We ran r2SCAN+U on Cu3MnO6 (copper manganese oxide) (space group Cmmm) and found that its magnetisation μ0M is 0.056 T and its spin polarization at the Fermi level is -5 %.